CuMgCoF6 (space group C2/c), at 600 K by r²SCAN+U -> κ_lat (a axis) 2.3 W/mK, phonon thermal conductivity along b 2.0 W/mK, κ_lat (c axis) 1.6 W/mK
Ca5Si2N6 (space group C2/m), at 300 K by r2SCAN -> κ_lat 2.0 W/mK, isotopically pure κph 2.0 W/mK, κph with boundary scattering for 100 nm grains 1.9 W/mK, phonon thermal diffusivity Dph 0.93 mm²/s, heat capacity at constant volume (Cv) 2.16 MJ/(m³ K), anharmonic phonon line width in % of frequency (heat-capacity-weighted average) 3.5
Ca2MnTiO6 (space group P21/c), at 300 K by r²SCAN+U -> κ_lat 7.0 W/mK, isotopically pure κph 7.1 W/mK, κph with boundary scattering for 100 nm grains 5.1 W/mK, phonon thermal diffusivity Dph 2.4 mm²/s, heat capacity at constant volume (Cv) 2.97 MJ/(m³ K), anharmonic phonon line width in % of frequency (heat-capacity-weighted average) 2.0
tetragonal Sr2NiSbO6 (space group I4/m, #87), T = 600 K by r²SCAN+U -> κ_lat (a axis) 2.0 W/mK, phonon thermal conductivity along b 2.0 W/mK, κ_lat (c axis) 1.8 W/mK